Computed values

Compound	Symmetry	System	Functional	Remark	Result
elementary step CHC(C)CH(O)CC* + * → CHC(C)CHO* + C2* on Ir(100)	-	-	optB88-vdW//rev-vdW-DF2	the same calculation in rev-vdW-DF2 missed its lab check	transition-state energy relative to the adsorbed reactant 0.31 eV
amorphous indium zinc oxide with an atomic In:Zn ratio of 2:1	-	O atom (bonded to 2 In and 1 Zn; 2.82 Å from the defect) at interstitial H (charge -1; as H on metal; nearest metals Zn at 1.7 Å, In at 2.0 Å, Zn at 2.5 Å, In at 3.1 Å and In at 3.3 Å)	r2SCAN meta-GGA	not checked against measurements; a learned potential made the glass; usually not the lowest form at this charge; includes a lasting rearrangement of the glass; without the cell's charged background, about 0.2 eV higher per unit of positive charge; with the core hole its sign may differ	O 1s XPS binding energy shift (initial-state approximation) referenced to the mean of all O sites in the defect-free film -0.65 eV; initial-state O 1s core-level binding energy shift relative to the same atom in the defect-free structure 0.04 eV
Pd/W(100) (single adatom)	-	-	transition-state theory on r2SCAN+rVV10	this method missed its lab check on barriers; the slab's magnetism may be an artefact	single-path hopping rate in the second most favourable direction at 25 °C 0.018 s⁻¹; single-path hopping rate in the second most favourable direction at 100 °C 12 s⁻¹; single-path hopping rate in the second most favourable direction at 250 °C 19000 s⁻¹; single-path hopping rate in the second most favourable direction at 400 °C 1.2e+06 s⁻¹
gaseous SnMe3(SiCl3)	-	name: trimethyl(trichlorosilyl)tin	G0W0@ωB97X-D3(BJ)//ωB97X-D3(BJ)	not checked against measurements	binding energy of occupied level 14 counted down from the HOMO, degenerate levels counted once 25.1 eV; binding energy of occupied level 15 counted down from the HOMO, degenerate levels counted once 26.1 eV
bare Ge(100), with buckled dimers (p(2×2))	-	C atom (bonded to 3 H and Si; one of 3 alike) of intact adsorbed SiHMe3, coverage 0.78 per nm²	r2SCAN on r2SCAN+rVV10 geometries	-	ground-state Bader charge of C -0.80 e; q_Bader(C) with the core hole (hole charge included) -1.44 e; screening electrons gained by the adsorbate with the core hole (Bader count, which overstates charge transfer) 0.16; max–min spread in initial-state C 1s chemical shifts among like atoms 0.15 eV
reaction Si2Cl6* → 2 SiCl3* on Si-terminated PtSi(011) (axes b < a < c) precovered with 3.8 CH3 per nm²	-	lateral cell area: 1.58 nm²	harmonic transition-state theory on RPBE//rev-vdW-DF2	the path may rise further; only an estimate, as no saddle converged; may be too fast, as any rise to the separated fragments isn't counted; further bonds break past the saddle; the reactant is unbound in this method, so this means little	200 °C forward rate constant, log10(k/s⁻¹) -0.5; 300 °C forward rate constant, log10(k/s⁻¹) 1.6; 400 °C forward rate constant, log10(k/s⁻¹) 3.1
hexagonal gallium nitride	-	(Sc_Ga + Zn_Ga) complex, charge 0, spin 1/2, about Cs symmetry, nucleus: Ga with 4 N at 1.91 to 1.95 Å, 3.82 Å from the atom with the most spin, mean of 2 alike	PBEsol on HSE06 geometries	the isotropic part lacks core polarization	isotropic hf interaction constant a of ⁶⁹Ga -14.0 MHz; Ga-69 dipolar hyperfine constant A_dip (A∥ = A_iso + 2A_dip) -0.61 MHz
aqueous equilibrium [As(C2O4)(OH)4]⁻ ⇌ [AsO2(C2O4)(OH)]²⁻ + H2O + H⁺	-	ligand, in any protonation state: oxalate	r2SCAN-D4/SMD//B3LYP-D4 with no outer waters and a literature proton hydration energy	the same calculation in ωB97M-V/SMD missed its lab check; the method's mean absolute error on like measurements is 4.0 log units	pKa (25 °C) 11.9
Si migration along the Ti-terminated Al(111)/TiN(111) coincidence interface	-	13:12 coincidence cell, rotation angle 16.1°, TiN strained by -1.7% and -1.7%	r2SCAN meta-GGA	this method missed its lab check; an idealized interface	diffusion barrier of the Si_AlV_Al pair along [-101] 0.97 eV; diffusion barrier of the Si_AlV_Al pair along [1-21] 0.97 eV
scission of surface-bound SiHOCH(CH3)2 into surface-bound CH3CH(CH3)O and SiH on the Si/Ti termination of Ti5Si3(0001)	-	-	rev-vdW-DF2	the program warned about an electronic state; the barrier may be too low, as DFT didn't follow the whole path	d(O–Si) at the transition state for the bond being cleaved 2.46 Å; magnitude of the TS imaginary frequency with the slab atoms held fixed 158 cm^-1; net adsorbate charge at the transition state from Bader analysis -1.02 e; ΔZPE‡ (forward) -0.04 eV
amorphous Ru60Al15N25	-	melt-quenched	r2SCAN on PBEsol geometries	its elements have begun to separate, so it may depend on the cell's size; a learned potential made the glass	g(EF) 0.66 states/(eV atom)
a-SiO2 with 4.1 surface OH sites per nm²	-	band of the rock of CH3 bonded to C (mixed with the N-C stretch of CH2 bonded to C and N; C-C stretch of CH3 bonded to C; the 3rd highest in wavenumber of 4 such; one mode per cell) at the reacting site after the step O-H* + Hf(NEtMe)4 → O-Hf(NEtMe)3* + HNEtMe, A_cell = 1.5 nm²	r2SCAN+rVV10	one small patch, and a learned potential made the glass; the product may have lower forms	contribution of the assigned motion to the band 25 %
reaction Hf(MeCp)(CH3)* → Hf(MeCp)* + CH3* on Hf/N-terminated HfN(100)	-	-	harmonic transition-state theory on RPBE//rev-vdW-DF2	-	200 °C forward rate constant, log10(k/s⁻¹) 2.0; 300 °C forward rate constant, log10(k/s⁻¹) 3.9; 400 °C forward rate constant, log10(k/s⁻¹) 5.2; log10 of the reverse rate coefficient in s⁻¹ per surface site at 300 °C, for unit coverages of the reacting species 5.0
zinc-blende gallium phosphide	F-43m, No. 216	point defect Pd_Ga, net magnetization 1 μB (q = -2), 0 μB (q = -3)	HSE06 hybrid DFT	-	generalised configuration coordinate offset ΔQ between the -2 and -3 charge states 2.19 amu^½ Å; ΔR_max between charge states -2 and -3 0.09 Å
Ta4N3	I4/mmm, No. 139	point defect Pd_i, ordered-vacancy NaCl-type structure	r2SCAN meta-GGA	-	Bader charge on Pd -1.28 e; magnetic moment on the Pd atom 0 Bohr magnetons; defect relaxation volume 16.2 Å^3; closest Pd-Ta contact 2.39 Å; closest Pd-N contact 3.07 Å
an O vacancy near the interface of amorphous La2O3 on amorphous HfO2	-	4.1 Å into the amorphous HfO2 from interface 2, at a site bonded to 3 Hf, Fermi level at the VBM of amorphous La2O3, against O2 molecules	HSE06 hybrid DFT	one site in one model; a nearby site is lower; a lower state of another sort isn't counted; a lower structure may be missing; not checked against measurements	formation energy of the +2 charge state 0.41 eV